Simulation summary

Q: What does MEAM (force field) give for the (110) surface of Mn2CoNi in P4/mmm (6.1 Å film)?
A: The surface energy is 1.49 J/m².

Q: What does DFT (LDA) give for the (11-20) surface of Cd2PCl in P3m1 (d_slab = 6.4 Å) (remark: doubtful: it includes the strain energy of another functional's geometry)?
A: The surface energy is 0.33 J/m².